Calculated properties

Al at a Ni site of the [001] Σ5 (210) symmetric tilt grain boundary in C1 (CaF2-type) NiSi2 (substituting for Ni 2.0 Å from the boundary plane, one solute atom per 1.30 nm²) was studied in r2SCAN meta-GGA (remark: not checked against measurements), where its segregation energy from a substitutional site in bulk NiSi2 (negative if bound) equals -0.30 eV.